Calculated properties

[r2SCAN+rVV10] CsYP2Se4S3 (space group C2): CBM effective mass = 0.60 mₑ
[r2SCAN+rVV10] SrLaBr5 (space group P21/m): CBM effective mass = 12.00 mₑ
[r2SCAN+rVV10] Ca3CdBr6Cl2 (space group C2/m): CBM effective mass = 0.53 mₑ
[r2SCAN+rVV10] alpha-Rb2Te (space group Pnma): CBM effective mass = 0.27 mₑ
[DFT-r2SCAN] PdScF6 (space group P-1): CBM effective mass = 7.00 mₑ
[DFT-r2SCAN] Cs2AuF6 (space group I4/mmm): CBM effective mass = 8.70 mₑ
[r2SCAN+U] CuFe2V3O12 (space group P-1): CBM effective mass = 41.00 mₑ
[r2SCAN+rVV10] C8H18I4Si2 (space group P-1): CBM effective mass = 0.71 mₑ